DFT results

1. Ir-Co-Zn compound IrCoZn2 (P4/mmm, No. 123): r2SCAN density 12.23 g/cm³, mean distance to the nearest neighbour 2.551 Å, lattice constant a 2.902 Å, lattice constant c 6.157 Å, mean distance from the Zn site to its 14 nearest neighbours 2.735 Å
2. HgPb4STe4 (I4mm, No. 107): r2SCAN density 8.022 g/cm³, mean distance to the nearest neighbour 3.059 Å, lattice constant a 4.468 Å, lattice constant c 32.60 Å, mean distance from the Hg site to its first shell of neighbours 3.082 Å